According to LDA, CrC₂ (P6/mmm) (remark: not the ground state; doubtful: it relaxed to a cell whose proportions differ from the given one's by over 8%) has a density of states within about 0.2 eV of the Fermi level of 0.626 states/eV per atom, a mean Fermi velocity of 3.962 10⁵ m/s and a largest spin moment on one atom of 0.000 μB.